DFT results

According to DFT-HSE06, Y₂Sb (I4/mmm, no. 139) has a density of states within about 0.4 eV of the Fermi level of 0.866 states/eV per atom. At the r2SCAN+SOC level, neutral V_Ba in BaSrRhGe (R3m, no. 160) (28-atom cell) shows a density of states within about 0.4 eV of the Fermi level of 0.881 states/eV per atom.